{"formula": "Cu2MgSnTe4", "sg": "I-4", "case": "electrons", "xc": "r2SCAN + SOC", "remark": "The undoped crystal's own electrons and holes change the coefficient by 10 μV/K or more up to 10¹⁹ per cm³ at 300 K, up to 10¹⁹ at 600 K and up to 10²⁰ at 900 K, and the second set's often at heavier doping and lower temperature too. Those values hang on the gap, and on giving electrons and holes the same relaxation time. r2SCAN usually makes a gap too narrow. HSE06 gives these bands a gap of 0.54 eV", "Seebeck coefficient at 900 K (doping 1e+18 per cm³) [μV/K]": -43, "Seebeck coefficient at 900 K (doping 1e+19 per cm³) [μV/K]": -64, "Seebeck coefficient at 900 K (doping 1e+20 per cm³) [μV/K]": -145, "Seebeck coefficient at 900 K (doping 1e+21 per cm³) [μV/K]": -85}
{"formula": "Ga3LaCaS7", "sg": "#4", "xc": "r2SCAN meta-GGA", "remark": "signs depend on the cell's orientation", "electrons' part of the Pockels coefficient (r63) [pm/V]": 0.25, "electrons' part of the Pockels coefficient (r52) [pm/V]": 0.25, "electrons' part of the Pockels coefficient (r32) [pm/V]": -0.34, "electrons' part of the Pockels coefficient (r43) [pm/V]": -0.34, "electrons' part of the Pockels coefficient (r12) [pm/V]": 0.06, "electrons' part of the Pockels coefficient (r22) [pm/V]": 0.45}